HSE06 run on SrMg2Lu (P4/mmm) finished: electronic DOS in a window of about ±0.2 eV centered on the Fermi energy = 0.715 states/eV per atom